Within r2SCAN+rVV10, the reaction Ca-O + H2 → Ca-H + H-O of one molecule with one Ca-O bond in amorphous CaMgSi2O6 (at one 2.47 Å bond picked as typical, with the attacked Ca bonded to 5 O, and the leaving O to 1 Si, 2 Mg and 1 Ca at angles of 92°, 97° and 117° to the bond) (remark: barely checked against measurements; a learned potential made the glass; other bonds change too; probably about 0.2 eV too low, to judge by coupled cluster on molecules; the search is unsure in glasses with a metal; includes a lasting rearrangement of the glass) is found to have an ETS (vs. free gas + empty glass) of 2.72 eV.
The reaction O-Ni(iPr-amd)* + H2 → O-NiH* + HiPr-amd (co-reactant's ligand exchange; following O-H* + Ni(iPr-amd)2 → O-Ni(iPr-amd)* + HiPr-amd; the grafted Ni is bonded to one O and one OH of the surface; iPr-amd = N,N'-diisopropylacetamidinato) on α-cristobalite SiO2(101) with 4.9 single silanols per nm² (1.63 nm² cell) was studied in RPBE//r2SCAN+rVV10 (remark: r2SCAN+rVV10 missed its lab check on barriers; a spin crossing wasn't calculated; the reference surface isn't in its lowest form; the reference surface relaxed to a lower form; the saddle may be that of another motion), where its transition state energy with respect to the isolated reactants equals 0.82 eV, its reverse barrier from the adsorbed products equals 1.36 eV and its overall activation energy, largest rise from any state to a later one, with desorption included equals 1.02 eV.
Within r2SCAN on r2SCAN+rVV10 geometries, the reaction Ge-Ge + NH3 → Ge-NH2 + H-Ge of one molecule with one Ge-Ge bond in amorphous-phase GeSe (reaction at one typical bond 2.47 Å long, with 2 Se and 2 Ge around the attacked germanium and 2 Se and 2 Ge around the outgoing one, whose remaining bonds lie 91°, 102° and 151° from the reacting bond) (remark: barely checked against measurements; a learned potential made the glass; probably about 0.2 eV too low, to judge by coupled cluster on molecules) is found to have an ETS (vs. free gas + empty glass) of 2.35 eV and an activation barrier ΔE‡ referenced to the molecule's most stable precursor state at the bond of 2.14 eV.
Within RPBE//r2SCAN+rVV10, the etch step Cl(g) → Cl (on its neighbour Si), with the surface's C-Si (the named bond) parted (the first reaction of Cl• near the C-Si dimer bond of (*Si)2(*SiCl)CCl; C in place of the reacting Si atom) on mono-Cl-terminated Si(100)-(2×1) (one Cl bonded to each dimer atom) (periodic surface cell, 1.18 nm² in area) (remark: r2SCAN+rVV10 missed its lab check on barriers; another bond may react more easily; semilocal DFT tends to lower or remove radicals' barriers; the etchant has already bound at the start; the saddle may be that of another motion; without the halogen atom's spin-orbit coupling) is found to have a TS energy relative to separated reactants of 0.02 eV.
Within rev-vdW-DF2//r2SCAN+rVV10, the etch step (*N)2(*NH)Si(SH) + HF(g) + H2O(g) → (*N)2SiF(SH) + *NH2 + H2O(g) (HF breaking the Si-N back bond (to *NH), with H2O as the proton's relay) on (0001) surface of β-Si₃N₄ terminated by NH₂ (6.0 nm⁻²) and NH (6.0 nm⁻²) (simulation box with 1.50 nm² in-plane area) (remark: r2SCAN+rVV10 missed its lab check on barriers; a higher saddle may lie on the way; the path runs on past a lower adduct) is found to have a barrier height relative to the separated reactants of 0.90 eV and a reverse activation energy from an intermediate of 1.18 eV.
Within r2SCAN on r2SCAN+rVV10 geometries, the reaction Si-O + HBr → Si-Br + H-O of one molecule with one Si-O bond in amorphous SiOₓ with x = 1.75 (modelled as Si40O70) (at one 1.63 Å bond picked as typical, with the attacked Si bonded to 4 O, and the leaving O to 2 Si at an angle of 137° to the bond) (remark: barely checked against measurements; the glass is a bond-switching model; probably about 0.2 eV too low, to judge by coupled cluster on molecules) is found to have an ETS (vs. free gas + empty glass) of 1.87 eV and an activation barrier ΔE‡ referenced to the molecule's most stable precursor state at the bond of 1.69 eV.
The reaction Si-O + CH3OH → Si-OCH3 + H-O of one molecule with one Si-O bond in amorphous-phase Si₂N₂O (attack at the Si of one SiO1N3 unit, 1.64 Å bond taken as typical, leaving O shared by 2 Si with a bridging angle of 114°) was studied in rev-vdW-DF2 on r2SCAN+rVV10 geometries (remark: barely checked against measurements; a learned potential made the glass; probably about 0.2 eV too low, to judge by coupled cluster on molecules; the attacked bond doesn't fully break; a higher saddle may lie on the way), where its ETS (vs. free gas + empty glass) equals 3.38 eV.
Within rev-vdW-DF2 on r2SCAN+rVV10 geometries, the reaction B-O + HBr → B-Br + H-O of one molecule with one B-O bond in borophosphosilicate glass (Si₂₈B₆P₄O₇₅, B:P:Si = 3:2:14) (one representative bond, r = 1.36 Å, attacked atom B (neighbors O ×3), leaving atom O (neighbors B ×1, Si ×1, bond angle 137°)) (remark: barely checked against measurements; the glass is a bond-switching model; probably about 0.2 eV too low, to judge by coupled cluster on molecules; the attacked bond doesn't fully break) is found to have an ETS (vs. free gas + empty glass) of 1.36 eV and an activation barrier ΔE‡ referenced to the molecule's most stable precursor state at the bond of 1.08 eV.
Within r2SCAN on r2SCAN+rVV10 geometries, the reaction Si-O + HCl → Si-Cl + H-O of one molecule with one Si-O bond in SiOₓ (amorphous, x = 1.5, cell formula Si₄₄O₆₆) (one site chosen for a low TS energy: bond length 1.66 Å, Si under attack bound to 2 O and 2 Si, departing O bound to 2 Si, ∠Si–O–Si = 145°) (remark: barely checked against measurements; the glass is a bond-switching model; probably about 0.2 eV too low, to judge by coupled cluster on molecules) is found to have an ETS (vs. free gas + empty glass) of 0.51 eV and an activation barrier ΔE‡ referenced to the molecule's most stable precursor state at the bond of 0.65 eV.
Within rev-vdW-DF2//r2SCAN+rVV10, the ligand transfer F* + BCl3 → Cl* + BFCl2, which hands Cl to a top Al atom (originally bonded to 3 O and 3 F; already with 2 Cl in place of as many F) on fluorinated α-Al2O3(0001), with 15.3 F per nm² (1.37 nm² cell) (remark: r2SCAN+rVV10 missed its lab check on barriers; a lower path may exist; a surface atom is also pulled from its site) is found to have a TS energy relative to separated reactants of 1.48 eV and a reverse barrier from the adsorbed products of 0.66 eV.
Within rev-vdW-DF2 on r2SCAN+rVV10 geometries, the reaction Ge-Se + HBr → Ge-Br + H-Se of one molecule with one Ge-Se bond in amorphous-phase GeSe₂ (at a typical Ge–Se–Ge linkage of 102°, breaking bond 2.36 Å, target Ge bonded to 4 Se, leaving Se to 2 Ge) (remark: barely checked against measurements; a learned potential made the glass; probably about 0.2 eV too low, to judge by coupled cluster on molecules) is found to have an ETS (vs. free gas + empty glass) of 0.84 eV and an activation barrier ΔE‡ referenced to the molecule's most stable precursor state at the bond of 0.31 eV.
The reaction In-O + NH3 → In-NH2 + H-O of one molecule with one In-O bond in amorphous-phase In₂O₃ (bond length 2.15 Å, site chosen for a low product, attacked atom In (6 O), leaving atom O (4 In, at 95°, 103° and 124° to the bond)) was studied in r2SCAN+rVV10 (remark: barely checked against measurements; a learned potential made the glass; other bonds change too; probably about 0.2 eV too low, to judge by coupled cluster on molecules; the search is unsure in glasses with a metal; leaves out any barrier to the bond's final parting), where its ETS (vs. free gas + empty glass) equals 1.70 eV and its activation barrier ΔE‡ referenced to the molecule's most stable precursor state at the bond equals 0.86 eV.
Within rev-vdW-DF2 on r2SCAN+rVV10 geometries, the reaction Hf-O + HCl → Hf-Cl + H-O of one molecule with one Hf-O bond in amorphous-phase Hf₂Si₂O₅N₂ (minimum over the sampled bonds of this type) (remark: barely checked against measurements; a learned potential made the glass; probably about 0.2 eV too low, to judge by coupled cluster on molecules; the search is unsure in glasses with a metal; the molecule may have easier ways to react; the attacked bond doesn't fully break) is found to have an ETS (vs. free gas + empty glass) of 0.36 eV.
The reaction H2(g) + CH3* → H* + CH4(g) (exchange with a surface group; the molecule's H atom bonds to the surface group's C atom, and the rest of the molecule stays on the surface) at a surface Ga atom on (110) face of GaP, otherwise bare (hydrogen attached to an adjacent phosphorus atom, in-plane cell area 1.25 nm²) was studied in r2SCAN+rVV10 (remark: not checked against measurements), where its ETS relative to the separated reactants equals 1.18 eV and its reverse barrier from the adsorbed products equals 1.42 eV.
The reaction As-Se + H2 → As-H + H-Se of one molecule with one As-Se bond in amorphous-phase As₂Se₃ (at one 2.46 Å bond picked as typical, with the attacked As bonded to 3 Se, and the leaving Se to 1 Se and 1 As at an angle of 108° to the bond) was studied in rev-vdW-DF2 on r2SCAN+rVV10 geometries (remark: barely checked against measurements; a learned potential made the glass; other bonds change too; probably about 0.2 eV too low, to judge by coupled cluster on molecules), where its ETS (vs. free gas + empty glass) equals 1.68 eV and its activation barrier ΔE‡ referenced to the molecule's most stable precursor state at the bond equals 1.10 eV.
Within rev-vdW-DF2 on r2SCAN+rVV10 geometries, the reaction Ga-O + H2S → Ga-SH + H-O of one molecule with one Ga-O bond in amorphous-phase Ga₂O₃ (for one representative 2.01 Å Ga–O bond, attacked Ga coordinated by 6 O, leaving O by 3 Ga, at 107° and 131° to the breaking bond) (remark: barely checked against measurements; a learned potential made the glass; other bonds change too; probably about 0.2 eV too low, to judge by coupled cluster on molecules; the search is unsure in glasses with a metal) is found to have an ETS (vs. free gas + empty glass) of 2.79 eV and an activation barrier ΔE‡ referenced to the molecule's most stable precursor state at the bond of 0.28 eV.
Within PBE0-D3(BJ) on r2SCAN+rVV10 geometries, the reaction La-O + CH3OH → La-OCH3 + H-O of one molecule with one La-O bond in amorphous-phase La₂Si₂O₇ (for one 2.36 Å bond chosen for a low-energy transition state, attacked La bonded to 6 O, leaving O bonded to 1 Si and 2 La at 101° and 165° to that bond) (remark: barely checked against measurements; a learned potential made the glass; other bonds change too; probably about 0.2 eV too low, to judge by coupled cluster on molecules; the search is unsure in glasses with a metal) is found to have an ETS (vs. free gas + empty glass) of -0.55 eV and an activation barrier ΔE‡ referenced to the molecule's most stable precursor state at the bond of 0.46 eV.
The reaction Si-F + H2S → Si-SH + HF of one molecule with one Si-F bond in fluorinated silicate glass (SiOF) containing 7 at.% F (Si₃₆F₈O₆₈ cell) (at one 1.58 Å Si–F bond selected for a low transition-state energy, attacked Si coordinated by 1 F and 3 O, leaving F by 1 Si) was studied in r2SCAN+rVV10 (remark: barely checked against measurements; the glass is a bond-switching model; probably about 0.2 eV too low, to judge by coupled cluster on molecules), where its ETS (vs. free gas + empty glass) equals 1.52 eV and its activation barrier ΔE‡ referenced to the molecule's most stable precursor state at the bond equals 2.01 eV.
The reaction Zn-O + H2 → Zn-H + H-O of one molecule with one Zn-O bond in amorphous-phase Zn₂SiO₄ (for one 3.4 Å bond chosen for a low-energy transition state, attacked Zn bonded to 3 O, leaving O bonded to 1 Si and 1 Zn at 107° and 120° to that bond) was studied in r2SCAN on r2SCAN+rVV10 geometries (remark: barely checked against measurements; a learned potential made the glass; other bonds change too; probably about 0.2 eV too low, to judge by coupled cluster on molecules; the search is unsure in glasses with a metal; reducing the cations instead may be far more favourable; the attacked bond doesn't fully break; counted from a lower form of the glass), where its ETS (vs. free gas + empty glass) equals 0.11 eV.
The reaction Si-O + H2S → Si-SH + H-O of one molecule with one Si-O bond in low-k organosilicate glass (SiCOH) with a 1:3 CH3:Si ratio (Si₃₀C₁₀O₅₅H₃₀ supercell) (at a typical Si–O–Si linkage of 136°, breaking bond 1.62 Å, target Si bonded to 4 O, leaving O to 2 Si) was studied in rev-vdW-DF2 on r2SCAN+rVV10 geometries (remark: barely checked against measurements; the glass is a bond-switching model; probably about 0.2 eV too low, to judge by coupled cluster on molecules; the highest of 2 saddles), where its ETS (vs. free gas + empty glass) equals 1.70 eV and its activation barrier ΔE‡ referenced to the molecule's most stable precursor state at the bond equals 2.10 eV.
Within r2SCAN on r2SCAN+rVV10 geometries, the reaction B-N + HBr → B-Br + H-N of one molecule with one B-N bond in a-BN with sp² hybridization (for one representative 1.48 Å B–N bond, attacked B coordinated by 3 N, leaving N by 3 B, at 105° and 108° to the breaking bond) (remark: barely checked against measurements; the glass is a bond-switching model; probably about 0.2 eV too low, to judge by coupled cluster on molecules; the highest of 3 saddles) is found to have an ETS (vs. free gas + empty glass) of 2.76 eV and an activation barrier ΔE‡ referenced to the molecule's most stable precursor state at the bond of 2.34 eV.
Within r2SCAN on r2SCAN+rVV10 geometries, the reaction B-N + HBr → B-Br + H-N of one molecule with one B-N bond in a-SiBCN containing 8 at.% H (Si₂₈B₂₄N₅₄C₈H₁₀ cell) (one typical site, d(B–N) = 1.43 Å, attacked B bound to 2 N + 1 C, leaving N to 2 B + 1 Si, ∠(attacked–leaving–neighbor) = 107°, 120°) (remark: barely checked against measurements; the glass is a bond-switching model; this glass's gap and easiest reactions may be those of defects; probably about 0.2 eV too low, to judge by coupled cluster on molecules; the highest of 2 saddles; the attacked bond doesn't fully break) is found to have an ETS (vs. free gas + empty glass) of 2.63 eV and an activation barrier ΔE‡ referenced to the molecule's most stable precursor state at the bond of 3.03 eV.
Within r2SCAN on r2SCAN+rVV10 geometries, the reaction Ti-O + CH3OH → Ti-OCH3 + H-O of one molecule with one Ti-O bond in amorphous-phase TiO₂ (attack on Ti bonded to 5 O, cleaving one 1.93 Å bond to O that bridges 2 Ti at 155°, site chosen for low product energy) (remark: barely checked against measurements; a learned potential made the glass; other bonds change too; probably about 0.2 eV too low, to judge by coupled cluster on molecules; the search is unsure in glasses with a metal; the attacked bond doesn't fully break; includes a lasting rearrangement of the glass) is found to have an ETS (vs. free gas + empty glass) of 1.56 eV.
Within rev-vdW-DF2 on r2SCAN+rVV10 geometries, the reaction Sn-O + H2 → Sn-H + H-O of one molecule with one Sn-O bond in amorphous-phase SnO₂ (minimum over the sampled bonds of this type) (remark: barely checked against measurements; a learned potential made the glass; probably about 0.2 eV too low, to judge by coupled cluster on molecules; the search is unsure in glasses with a metal; reducing the cations instead may be far more favourable; the attacked bond doesn't fully break; the H passes by way of another atom) is found to have an ETS (vs. free gas + empty glass) of 0.80 eV.